First-principles data

Ca4Fe5Ni6 (P-62m)
functional: r2SCAN meta-GGA
volume: 16.8 Å³/atom